Calculated properties

DFT-r2SCAN run on TaVWSi6 in Fmm2, (100) surface, 9.1 Å film finished: mean NN distance = 2.539 Å, height difference between the highest and lowest nuclei in the film = 6.993 Å, min. internuclear distance = 2.477 Å
DFT-PBEsol run on Fe-Co-Ni compound FeCo3Ni2 in P3m1, (11-20) facet, 7.4 Å thick film finished: mean NN distance = 2.361 Å, height difference between the highest and lowest nuclei in the film = 6.233 Å, min. internuclear distance = 2.325 Å
DFT-PBEsol run on Nb-Co compound NbCo3 in Pmmn, (100) facet, 8.2 Å thick film finished: mean NN distance = 2.458 Å, height difference between the highest and lowest nuclei in the film = 6.069 Å, min. internuclear distance = 2.416 Å
DFT-r2SCAN run on Sc-Ag-Zn compound ScAg2Zn in P4mm, (110) facet, 11.7 Å thick film finished: mean NN distance = 2.759 Å, height difference between the highest and lowest nuclei in the film = 9.574 Å, min. internuclear distance = 2.636 Å